DFT results

According to PBEsol+DMFT, a neutral Pt vacancy in HfFe4Pt (F-43m) (24-atom cell) has a maximum PM-phase persistent d-shell moment of 1.638 Bohr magnetons and a maximum instantaneous local moment of a d shell of 2.286 Bohr magnetons. At the PBEsol+DMFT level, the neutral point defect He_{i} in Pd-Ag-Sn compound Pd9Ag2Sn (No. 123) (supercell size: 24 atoms) shows a maximum PM-phase persistent d-shell moment of 0.079 Bohr magnetons and a maximum instantaneous local moment of a d shell of 0.673 Bohr magnetons. At the PBEsol+DMFT level, Fe5Co7 (P3m1) shows a maximum PM-phase persistent d-shell moment of 1.226 Bohr magnetons and a maximum instantaneous local moment of a d shell of 2.159 Bohr magnetons. According to PBEsol+DMFT, the Sc-Ru-Ga-Al compound Sc3RuGa2Al3 (No. 157) has a maximum PM-phase persistent d-shell moment of 0.050 Bohr magnetons and a maximum instantaneous local moment of a d shell of 1.421 Bohr magnetons. According to PBEsol+DMFT, the Fe-Al compound Fe2Al3 (No. 139) has a maximum PM-phase persistent d-shell moment of 0.309 Bohr magnetons and a maximum instantaneous local moment of a d shell of 1.627 Bohr magnetons. At the PBEsol+DMFT level, the (110) surface of MnRu2Sn (Fm-3m) (8.7 Å film) (remark: not the ground state) shows a maximum PM-phase persistent d-shell moment of 3.788 Bohr magnetons and a maximum instantaneous local moment of a d shell of 3.915 Bohr magnetons. According to PBEsol+DMFT, a film with its surfaces parallel to the (11-20) planes of lanthanum chromium arsenide LaCrAs2 (~8 Å thick, indexed on the ordered crystal's axes, outermost La replaced by Sm) has a maximum PM-phase persistent d-shell moment of 3.617 Bohr magnetons and a maximum instantaneous local moment of a d shell of 3.818 Bohr magnetons. According to PBEsol+DMFT, the calcium copper oxide Ca2CuO3 (No. 71) has a maximum PM-phase persistent d-shell moment of 0.754 Bohr magnetons and a maximum instantaneous local moment of a d shell of 0.907 Bohr magnetons. At the PBEsol+DMFT level, a (001)-oriented surface of Co-Ni-Al compound CoNi2Al2 (No. 139) (film thickness 7.2 Å) shows a maximum PM-phase persistent d-shell moment of 0.197 Bohr magnetons, a maximum instantaneous local moment of a d shell of 1.320 Bohr magnetons and a quasiparticle mass renormalization of 1.553. At the PBEsol+DMFT level, TaRh2 (C2/m) shows a maximum PM-phase persistent d-shell moment of 0.078 Bohr magnetons, a maximum instantaneous local moment of a d shell of 1.249 Bohr magnetons and a quasiparticle mass renormalization of 1.119. According to PBEsol+DMFT, a neutral Ni vacancy (next to 2 Ge and 10 Ni) in Ni8Ge (I4/mmm) (27-atom cell) has a maximum PM-phase persistent d-shell moment of 0.312 Bohr magnetons and a maximum instantaneous local moment of a d shell of 1.035 Bohr magnetons. At the PBEsol+DMFT level, Si substituting for Ni in B2 NiMn (Pm-3m) (1 in 16) shows a maximum PM-phase persistent d-shell moment of 3.518 Bohr magnetons and a maximum instantaneous local moment of a d shell of 3.673 Bohr magnetons. According to PBEsol+DMFT, NiCu2AsS4 (No. 121) has a maximum PM-phase persistent d-shell moment of 0.500 Bohr magnetons, a maximum instantaneous local moment of a d shell of 1.063 Bohr magnetons and a quasiparticle mass renormalization of 2.041. At the PBEsol+DMFT level, TiTa2Si3C6 (No. 156) shows a maximum PM-phase persistent d-shell moment of 0.075 Bohr magnetons and a maximum instantaneous local moment of a d shell of 1.465 Bohr magnetons. According to PBEsol+DMFT, H2Ti6O13 (C2/m) has a maximum PM-phase persistent d-shell moment of 0.057 Bohr magnetons and a maximum instantaneous local moment of a d shell of 1.180 Bohr magnetons. According to PBEsol+DMFT, Ru3CoAl4 (P4/mmm) has a maximum PM-phase persistent d-shell moment of 0.149 Bohr magnetons and a maximum instantaneous local moment of a d shell of 1.389 Bohr magnetons. According to PBEsol+DMFT, a (110)-oriented surface of Fe-Pd-Au compound Fe2Pd3Au (No. 123) (film thickness 5.8 Å) has a maximum PM-phase persistent d-shell moment of 2.995 Bohr magnetons and a maximum instantaneous local moment of a d shell of 3.083 Bohr magnetons. At the PBEsol+DMFT level, the point defect Pd_{Ni} (site 2 of 2) in Ni2MgAsO6 (No. 146) (1 out of 8) shows a maximum PM-phase persistent d-shell moment of 1.787 Bohr magnetons and a maximum instantaneous local moment of a d shell of 1.866 Bohr magnetons. At the PBEsol+DMFT level, VSiSb (No. 129) shows a maximum PM-phase persistent d-shell moment of 0.126 Bohr magnetons, a maximum instantaneous local moment of a d shell of 1.835 Bohr magnetons and a quasiparticle mass renormalization of 1.216. According to PBEsol+DMFT, FeCo2Ga (Fm-3m) has a maximum PM-phase persistent d-shell moment of 2.594 Bohr magnetons and a maximum instantaneous local moment of a d shell of 2.797 Bohr magnetons. At the PBEsol+DMFT level, the (100) surface of LaCuCoP2 (I-4m2) (3.9 Å film) shows a maximum PM-phase persistent d-shell moment of 0.225 Bohr magnetons, a maximum instantaneous local moment of a d shell of 1.420 Bohr magnetons and a quasiparticle mass renormalization of 1.168. At the PBEsol+DMFT level, the point defect Cs_{Ba} in barium iron nickel phosphide BaFeNiP2 (No. 44) (1 out of 6) shows a maximum PM-phase persistent d-shell moment of 0.637 Bohr magnetons and a maximum instantaneous local moment of a d shell of 1.829 Bohr magnetons. According to PBEsol+DMFT, a (110)-oriented surface of Ti-V-Mn compound Ti2V2Mn (No. 139) (film thickness 6.4 Å) has a maximum PM-phase persistent d-shell moment of 1.889 Bohr magnetons, a maximum instantaneous local moment of a d shell of 2.680 Bohr magnetons and a quasiparticle mass renormalization of 1.910. At the PBEsol+DMFT level, a (010)-oriented surface of Mn-Ga-Al compound Mn6Ga5Al (No. 65) (film thickness 11.4 Å) shows a maximum PM-phase persistent d-shell moment of 3.472 Bohr magnetons and a maximum instantaneous local moment of a d shell of 3.625 Bohr magnetons.